When Be substituting for Al (site 1 of 2) in D022 TaAl3 [I4/mmm] (1 in 27) is calculated with DFT-PBEsol, the average DOS within approximately ±0.4 eV of the Fermi level is 0.205 states/eV per atom.